We ran r²SCAN+rVV10 on Ti3InBi in P4/nmm and found that its magnetic moment is 0.00 Bohr magnetons per atom. We ran r2SCAN on CrZn2 in P6_3/mmc and found that its magnetic moment is 0.00 Bohr magnetons per atom. We ran r²SCAN+rVV10 on CoTiW2S6 in P-62m and found that its magnetic moment is 0.29 Bohr magnetons per atom. When ScCr2As2 in Pnma is calculated with r²SCAN+rVV10, the magnetic moment is 0.00 Bohr magnetons per atom. We ran r2SCAN on Co10Ge3Si3 in P-62m and found that its magnetic moment is 0.66 Bohr magnetons per atom. When LaCo2Al in Pmmn is calculated with r2SCAN, the magnetic moment is 0.81 Bohr magnetons per atom. When Li4Rh2B in I4/mmm is calculated with r2SCAN, the magnetic moment is 0.00 Bohr magnetons per atom. We ran r²SCAN+U on Li2VSiO5 in P4/nmm and found that its magnetic moment is 0.00 Bohr magnetons per atom. We ran r2SCAN on Fe3CoNi4B4 in Aem2 (remark: the magnetic order is undecided) and found that its magnetic moment is 0.77 Bohr magnetons per atom. We ran r²SCAN+rVV10 on NbAl2C3 in P3 and found that its magnetic moment is 0.05 Bohr magnetons per atom. When CrHfO5 in R-3m is calculated with r²SCAN+rVV10, the magnetic moment is 0.00 Bohr magnetons per atom. We ran HSE06 on BeInAl2SiN5 in P1 and found that its magnetic moment is 0.00 Bohr magnetons per atom.